With LDA, we obtain for the (110) surface of TaNbC2 (P4/mmm) (6.6 Å film) a computed bandgap of 0.00 eV.
Calculations on a neutral Li interstitial in CaCH2O3Cl (C2/m) (32-atom cell) with MS2 yield a M_tot per cell of 1 μ_B and a largest local magnetic moment (spin contribution) of 0.167 μ_B.